Calculated properties

HSE predicts that Ca2VN3 in C2/c, no. 15 (carriers: holes) has a smallest eigenvalue of the hole effective mass tensor (HSE06, spin-orbit interaction neglected) of 0.76 m_0, a HSE06 hole effective mass along the heaviest direction without SOC of 2.89 m_0, an assured hole DOS mass mdh calculated with the HSE06 hybrid functional neglecting spin–orbit coupling of 2.07 m_0, a non-SOC HSE06 hole complexity factor of 2.2, an assured hole Fermi surface complexity factor (HSE06, without SOC) of 2.0 and a smallest same-k energy spacing of the two uppermost valence bands near the band edge in HSE06 without spin-orbit interaction of 0.05 eV.
HSE predicts that SnP2Se6 in R3, no. 146 (carriers: holes) has a smallest eigenvalue of the hole effective mass tensor (HSE06, spin-orbit interaction neglected) of 0.60 m_0, an assured hole DOS mass mdh calculated with the HSE06 hybrid functional neglecting spin–orbit coupling of 3.74 m_0, a non-SOC HSE06 hole complexity factor of 8.5, an assured hole Fermi surface complexity factor (HSE06, without SOC) of 8.5 and a smallest same-k energy spacing of the two uppermost valence bands near the band edge in HSE06 without spin-orbit interaction of 0.15 eV.